Calculated properties

Within PBEsol on HSE06 geometries, C on O's site in hexagonal La2O3 (P-3m1) (charge -1, spin 1/2, on the O site with 6 La at a mean 2.73 Å, about D3d symmetry, nucleus: La with 6 O at 2.39 to 2.78 Å and 1 C at 2.73 Å, 2.73 Å from the atom with the most spin, mean of 6 alike) (remark: the isotropic part lacks core polarization) is found to have a ¹³⁹La isotropic hyperfine coupling constant of 37.0 MHz and a lanthanum-139 axial hyperfine parameter b (with A∥ = a + 2b) of 15.6 MHz.